DFT results

Vacancy-assisted Mn migration in cubic tantalum(IV) carbide (TaC) [Fm-3m, #225] (occupying the C lattice site, associated with a missing C atom) was studied in PBEsol on r2SCAN geometries (remark: not checked against measurements; activation energies built on it missed their lab check), where its activation energy for migration in three dimensions equals 2.06 eV and its energy of the highest solute–vacancy exchange transition state above the lowest-energy solute–vacancy pair equals 1.01 eV.
gaseous BH(CO) (name: carbonylhydridoboron) was studied in ωB97M-V//ωB97X-D3(BJ) (remark: the singlet is spin-contaminated, so the true gap is probably about twice this), where its singlet–triplet splitting ΔE_ST (singlet minus triplet, no ZPE) equals 0.38 eV.
an isolated pair of neutral Zn and Xe atoms (lowest electronic state found, spin-unrestricted) was studied in scalar-relativistic PBE0 (remark: unlike r2SCAN's), where its net number of unpaired spins at a separation of 0.6 Å equals 2 and its net number of unpaired spins at a separation of 0.7 Å equals 0.00.
The reaction [C4H7O]* + Hf(NEtMe)4 → NEtMe* + [C4H7O]Hf(NEtMe)3* (Hf(NEtMe)4 = tetrakis(ethylmethylamido)hafnium) at a full inhibitor layer of butanal (bound by butanal → C4H7O* + ½ H2; 3.8 per nm²) on clean ruthenium (0001) surface (10 Pa gas pressure, 1.57 nm² cell) was studied in transition-state theory on r2SCAN+rVV10 (remark: not checked against measurements; from a constrained structure, not a true saddle; with estimated vibrations), where its log10 A (s⁻¹), reaction from the adsorbed state, 250 °C equals 9.7 and its log10 k_fwd (k_fwd in s⁻¹, adsorbed reactant) at 250 °C equals -7.7.
the gas-phase reaction SiMe3(iPr) → SiHMe3 + propene was studied in transition-state theory on CCSD(T)//PBE0-D3(BJ) (remark: not checked against measurements), where its decadic logarithm of k∞ in s⁻¹ at a temperature of 200 °C equals -28.8, its decadic logarithm of k∞ in s⁻¹ at a temperature of 300 °C equals -21.5 and its decadic logarithm of k∞ in s⁻¹ at a temperature of 400 °C equals -16.3.
H2 adsorbed on a full inhibitor layer of bis(dimethylamino)dimethylsilane (bound by SiMe2(NMe2)2 + H* → SiC4H12N* + C2H7N; 2.1 per nm²) on amorphous SiO2 with 4.1 OH/nm² (10 Pa gas pressure, 1.45 nm² cell) was studied in transition-state theory on optB88-vdW//r2SCAN+rVV10 (remark: r2SCAN+rVV10 missed its lab check on layers' densities and losses; one patch of a glass that a learned potential made; the slab has a lower form), where its log10(θ) at adsorption-desorption equilibrium for the intact molecule, 250 °C, reactions ignored equals -8.1.
Within HSE, Ga-site Cu (Cu_Ga) in wurtzite gallium mononitride [P63mc, #186] (charge -1, spin 1/2, about Cs symmetry, nucleus: N with 3 Ga at 1.92 Å and 1 Cu at 1.96 Å, 1.96 Å from the atom with the most spin) is found to have a ¹⁴N HFC principal value A_ii (lowest in magnitude) of 18.9 MHz, a ¹⁴N principal hyperfine coupling constant (middle by magnitude) of 18.9 MHz, an A(¹⁴N) principal value (largest in magnitude) of 40.2 MHz and a core-polarization contribution to the ¹⁴N isotropic hyperfine coupling constant of -6.51 MHz.
A Zn atom (bonded to 4 O; 3.49 Å from the defect) at an O vacancy (charge 0; the missing O was bonded to 1 Ga and 2 Zn; nearest metals Ga at 1.5 Å, Zn at 1.6 Å, Zn at 2.0 Å, Zn at 3.5 Å and Zn at 3.6 Å) in amorphous In-Ga-Zn-O (In:Ga:Zn = 1:1:2) was studied in r²SCAN (remark: such values missed their lab check; a learned potential made the glass; the sign means little, as η is near 1), where its ⁶⁷Zn quadrupole coupling C_Q (eQV_zz/h) equals 23.3 MHz and its asymmetry η_Q of the quadrupole coupling tensor equals 0.95.
Within r2SCAN-D4//ωB97X-D3(BJ), gaseous SbF2⁻ (singlet, anion of: antimony difluoride) is found to have a relative electronic energy of the triplet (singlet = 0) of 0.15 eV.
Within LDA on r2SCAN+rVV10 geometries, the 180° domain wall on (11-20) in wurtzite Al0.917Lu0.083N (the armchair inversion boundary, one random arrangement of 240 sites) (remark: not checked against measurements) is found to have a domain wall energy of 267 mJ/m² and an average activation energy per unit wall area for moving a flat domain wall by one step of 268 mJ/m².
Within LAK + Landauer transport, titanium at a coherent Σ3 (111)[1-10] twin boundary in face-centered cubic iridium (replacing Ir, 5.21 solute atoms per nm²) (remark: the same calculation in r2SCAN missed its lab check on pure metals' clean boundaries; may not be converged) is found to have an additional specific resistance due to the solute of 0.281 fΩ m², a specific resistance of 0.381 fΩ m², a R̄ of 41.4 % and a Landauer G/A of 1.087 ×10¹⁵ S/m².
An Al atom (bonded to 3 O at 1.77 to 1.85 Å and 2 Ru at 2.52 to 2.92 Å; 2.3 Å into the amorphous Al2O3 from the electrode's outer plane) in a stack of Ru(0001)/amorphous Al2O3/Ru(0001) stack was studied in LAK ΔSCF on r2SCAN geometries (remark: atoms' shifts narrowly missed their lab check; one small model of the interface; the stack has a lower, rebuilt form; the shift's zero is unsure by a few tenths of an eV; the frozen core made Al's shifts 12% off in test molecules), where its Al 2p peak shift toward higher binding energy from the average position in a-Al2O3 at 3 to 5.5 Å from the metal surface equals -1.14 eV.
the fcc Al(111)–C11b WSi2(110) contact (stack order bottom → top, 7:3 coincidence-lattice match, strained by at most 2.6%, twist angle 19° between consecutive crystals' close-packed rows) was studied in r²SCAN (remark: this method missed its lab check; an idealized interface), where its W_adh, WSi2 on Al equals 2.42 J/m^2.
Within r2SCAN+rVV10, Co_6 on fully CH3-terminated Si(111) (one CH3 on each top Si atom) (most stable configuration found, no reaction with the surface) (remark: this method missed its lab check; a larger cell may hold a lower, longer shape; rests on an intact structure that is metastable against reacting with the surface; the reference is hcp Co, though this method puts fcc lower) is found to have an E_f/atom, referenced to the bulk metal of 2.36 eV.
An O atom (bonded to 2 Ga and 1 Zn; 3.66 Å from the defect) at an O vacancy holding one H (charge -1; as H on metal; the missing O was bonded to 1 Ga and 3 Zn; nearest metals Zn at 2.0 Å, Ga at 2.2 Å, Zn at 2.5 Å, Zn at 2.5 Å and Zn at 2.7 Å) in amorphous InGaZnO4 of low density (5.53 g/cm³) was studied in r²SCAN (remark: such values missed their lab check; a learned potential made the glass; it may ionize in a larger cell; metals trap two of the electrons, and in HSE06 such forms are almost never as stable as charge +1), where its ¹⁷O quadrupolar coupling constant C_Q equals 5.05 MHz and its asymmetry η_Q of the quadrupole coupling tensor equals 0.23.
the reaction Ni(tmeda)* → Ni* + tmeda* on Ni/Si-terminated NiSi(111) (tmeda: tetramethylethylenediamine) was studied in harmonic transition-state theory on RPBE//rev-vdW-DF2, where its lg(k_fwd/s⁻¹) at 200 °C equals 6.8, its lg(k_fwd/s⁻¹) at 300 °C equals 8.1, its lg(k_fwd/s⁻¹) at 400 °C equals 9.0 and its base-10 logarithm of the per-site reverse rate constant in s⁻¹ at 300 °C and unit coverages equals 12.2.